free-standing monolayer 1H-MoS2 with one Re_Mo substitutional defect and one adsorbed Bi atom (at the preferred binding site) was studied in r2SCAN+rVV10, where its normal distance to the central plane of the 2D layer equals 3.98 Å, its atoms-in-molecules (AIM) charge on Bi equals 0.25 e, its atomic moment of bismuth by Hirshfeld analysis equals 0.00 μB, its net spin moment equals 0.0 μB and its shortest bismuth–sulfur distance equals 2.41 Å.

one Cd atom on free-standing monolayer 1H-MoSe2 with two Se vacancies, one in each face and as close as they can be (at the transition state for passing through) was studied in r2SCAN+rVV10, where its normal distance to the central plane of the 2D layer equals 0.00 Å, its atoms-in-molecules (AIM) charge on Cd equals 0.04 e, its atomic moment of cadmium by Hirshfeld analysis equals 0.04 μB, its net spin moment equals 0.0 μB, its shortest cadmium–molybdenum distance equals 2.61 Å and its structural deformation energy of the sheet equals 3.79 eV.

Within r2SCAN+rVV10, one S atom on free-standing monolayer 1H-WS2 with two S vacancies, one in each face and as close as they can be (at the top of the permeation barrier) (remark: bonds of the sheet break open; changing places with one of the sheet's atoms may be far easier) is found to have a d_⊥ from the sheet midplane of 0.00 Å, a partial charge on S (Bader) of -0.89 e, an on-site magnetic moment of S within the PAW radius of 0.09 μB, a distance from the guest S to the nearest W atom in the sheet of 2.21 Å, a maximum atomic displacement in the sheet of 0.57 Å and an energy penalty for distortion of the host sheet of 4.29 eV.

free-standing monolayer 1H-MoS2 at 6% biaxial tension with two S vacancies, one in each face and as close as possible, plus one adsorbed Cr atom (where the atom settles on the sheet) was studied in r2SCAN+rVV10 (remark: this method missed its lab check), where its normal distance to the central plane of the 2D layer equals 1.41 Å.

one N atom on a free-standing h-BN sheet one atomic layer thick with a hole made by removing one six-membered ring, its 6 edge atoms each bearing a single H (position: landing site) was studied in r2SCAN+rVV10, where its d_⊥ from the sheet midplane equals 1.49 Å, its partial charge on N (Bader) equals -0.64 e, its on-site magnetic moment of N within the PAW radius equals 0.66 μB, its shortest distance from the guest N to the sheet's N equals 1.51 Å, its distance from the guest N to the nearest B atom in the sheet equals 1.51 Å and its maximum atomic displacement in the sheet equals 0.74 Å.

one He atom on free-standing graphene with a divacancy whose 4 rim atoms each carry one H (at the top of the permeation barrier) was studied in r2SCAN+rVV10, where its d_⊥ from the sheet midplane equals 0.00 Å, its lateral distance d_lat to the centre of the defect equals 0.00 Å, its partial charge on He (Bader) equals -0.04 e, its distance from the guest He to the nearest H atom in the sheet equals 1.70 Å, its distance from the guest He to the nearest C atom in the sheet equals 2.16 Å and its mean in-plane outward displacement of the nearest H atoms from the guest (pore widening) equals 0.15 Å.

Within r2SCAN+rVV10, isolated W atom on a suspended pristine 1T-PtS2 monolayer (at the preferred binding site) (remark: at its deepest site the atom has taken the place of one Pt, which it pushed off) is found to have a normal distance to the central plane of the 2D layer of 0.44 Å, an atoms-in-molecules (AIM) charge on W of 1.68 e, an atomic moment of tungsten by Hirshfeld analysis of 0.93 μB, a net spin moment of 2 μB, a shortest tungsten–sulfur distance of 2.26 Å and a shortest tungsten–platinum distance of 2.51 Å.